DFT results

GW (G0W0@r2SCAN) run on GeTiO₄ (space group Cc, monoclinic) (remark: doubtful: the step to a band edge, which was taken from another method's bands, may not hold here) finished: theoretical band gap = 6.97 eV
HSE12 run on HgGaBr (space group P3m1, trigonal) finished: theoretical band gap = 0.77 eV
PBEsol run on MgCdPbZnSe4 (space group I-4), +2% uniaxial strain along [110] finished: energy relative to the unstrained cell = 0.381 meV/atom, uniaxial stress, positive in tension = 0.210 GPa
r2SCAN50 run on ZnTl2SnAs4 (space group I-42m) (remark: doubtful: the run may have ended in a false, metastable or unconverged electronic or spin state) finished: theoretical smallest direct gap = 0.548 eV
HSE06 run on Hf3ZrCN3 (space group Pm-3m) finished: density of states within about 0.2 eV of the Fermi level = 0.215 states/eV per atom
HSE06 run on VRh (space group P2/m, monoclinic) finished: lowest optical phonon at the zone centre (negative if imaginary) = 126.4 cm⁻¹
DD-RSH-CAM run on CsBrF6 (space group R-3m) finished: theoretical smallest direct gap = 7.860 eV
TM run on TiCu₂Ga (space group F4̄3m, cubic) finished: density of states within about 0.2 eV of the Fermi level = 0.502 states/eV per atom, mean Fermi velocity = 3.873 10⁵ m/s, energy relative to the Fm-3m structure = 58.33 meV/atom